1. Nb2PtS4Se2 in C2/m: r2SCAN+D3(BJ) lattice parameter a 12.17 Å, length of lattice vector b 3.308 Å, cell parameter along the c axis 9.936 Å, crystallographic density D_x 6.110 g/cm^3, avg. NN distance r_NN 2.424 Å, interaxial angle β in the conventional cell 115.0 degrees
2. scheelite-type GeO4Zr, at 15 GPa: GGA-PBEsol lattice parameter a 4.787 Å, cell parameter along the c axis 10.27 Å, crystallographic density D_x 6.430 g/cm^3, avg. NN distance r_NN 1.815 Å, minimum first-shell distance around Zr 2.108 Å, longest Zr bond length in the first coordination shell 2.199 Å [experiment: GeO4Zr (scheelite type, I41/a) at ambient pressure: a = 4.87, c = 10.57 Å]
3. Nb3Mo3SnGe (niobium molybdenum tin germanide) in R3: r²SCAN lattice parameter a 7.228 Å, cell parameter along the c axis 8.871 Å, crystallographic density D_x 9.407 g/cm^3, avg. NN distance r_NN 2.598 Å
4. H3Nb2Se6Ta in Cm: r2SCAN+D3(BJ) lattice parameter a 5.919 Å, length of lattice vector b 10.25 Å, cell parameter along the c axis 6.932 Å, crystallographic density D_x 6.947 g/cm^3, avg. NN distance r_NN 2.302 Å, interaxial angle β in the conventional cell 106.5 degrees
5. In4GaP4As in I-4m2, at 0.5 GPa: HSE lattice parameter a 4.122 Å, cell parameter along the c axis 29.33 Å, crystallographic density D_x 4.850 g/cm^3, avg. NN distance r_NN 2.512 Å, minimum first-shell distance around In 2.543 Å, longest In bond length in the first coordination shell 2.602 Å
6. CHf4N3 in Pmmm: r²SCAN lattice parameter a 3.216 Å, length of lattice vector b 4.530 Å, cell parameter along the c axis 6.437 Å, crystallographic density D_x 13.60 g/cm^3, avg. NN distance r_NN 2.256 Å
7. Ga3Al3P2Sb4 in P3m1, -0.75% uniaxial strain along [11-20]: r²SCAN lattice parameter a 4.180 Å, cell parameter along the c axis 20.74 Å, crystallographic density D_x 4.464 g/cm^3, avg. NN distance r_NN 2.510 Å, minimum first-shell distance around Al 2.384 Å, longest Al bond length in the first coordination shell 2.675 Å
8. ZrSn2S5Se in P3m1, +0.8% biaxial strain in the (0001) plane: r2SCAN+D3(BJ) lattice parameter a 3.720 Å, cell parameter along the c axis 17.78 Å, crystallographic density D_x 4.425 g/cm^3, avg. NN distance r_NN 2.593 Å, minimum first-shell distance around Se 2.678 Å, longest Se bond length in the first coordination shell 2.678 Å
9. Hg3S3TeZn in R3m: r²SCAN lattice parameter a 8.351 Å, cell parameter along the c axis 10.50 Å, crystallographic density D_x 6.997 g/cm^3, avg. NN distance r_NN 2.452 Å, average nearest-neighbor distance around S (CN = 4) 2.543 Å
10. ScVO4 (scandium vanadium oxide) in P2/c, at 3 GPa: r²SCAN lattice parameter a 4.735 Å, length of lattice vector b 5.183 Å, cell parameter along the c axis 4.936 Å, crystallographic density D_x 4.420 g/cm^3, avg. NN distance r_NN 1.820 Å, minimum first-shell distance around O 1.704 Å [experiment: ScVO4 (I41/amd) at ambient pressure: density = 3600 kg/m³, or 3.6 g/cm³]
11. RbBeCl3 (rubidium beryllium chloride) in Cmc2_1, +0.8% uniaxial strain along [001]: r²SCAN lattice parameter a 6.911 Å, cell parameter along the c axis 5.805 Å, crystallographic density D_x 2.457 g/cm^3, avg. NN distance r_NN 2.276 Å, minimum first-shell distance around Rb 3.368 Å, longest Rb bond length in the first coordination shell 3.874 Å
12. Ca-Zn-Ga-Al compound CaZnGa2Al in I-4m2: r²SCAN lattice parameter a 4.159 Å, cell parameter along the c axis 11.04 Å, crystallographic density D_x 4.730 g/cm^3, avg. NN distance r_NN 2.657 Å, minimum first-shell distance around Zn 2.578 Å, longest Zn bond length in the first coordination shell 2.578 Å